Computed values

Crystal, Symmetry, Functional, Longitudinal modulus used as AMSET input [GPa]
ZnGaPS, R3m, strained cells' stresses (r2SCAN), 144